Calculated properties

* cesium potassium hydride (CsK3H4) (Pm-3m): PET-OMAD-S (machine-learned potential) aggregate shear-wave velocity V_S 1.964 km s⁻¹, Debye temperature (elastic) 219.6 K